Computed values

| crystal | functional | remark | transition-state energy relative to the adsorbed reactant [eV] |
|---|---|---|---|
| reaction Ti(N(CH3)2)2(Cp)* → Ti(N(CH3)2)(Cp)* + N(CH3)2* on Si-terminated TiSi(210) (axes b < c < a) | rev-vdW-DF2 | this method missed its lab check | 0.37 |
| reaction Ti(N(CH3)2)(NH2)(Cp)* → Ti(HN(CH3)2)Cp(NH)* on N/Ti-terminated TiN(100) | optB88-vdW//rev-vdW-DF2 | the same calculation in rev-vdW-DF2 missed its lab check; further bonds break past the saddle | 1.79 |